Computed values

* monoclinic Rb$_2$Ag$_2$HfTe$_4$ (C2/m), +1% biaxial strain in the (001) plane: ωB97X calculated electronic band gap 4.93 eV
* monoclinic BaSr$_3$Y$_2$O$_6$ (C2): vdW-DF-cx (remark: doubtful: it includes the strain energy of another functional's geometry) formation enthalpy -3.03 eV per atom
* cubic Cs$_2$NbI$_6$ (Fm-3m), +1.2% biaxial strain in the (110) plane: r2SCAN meta-GGA volume 44.7 Å3/atom
* Sr2YScCu4Zn4 (C2/m): PET-OMat-S (machine-learned potential) formation enthalpy -0.25 eV per atom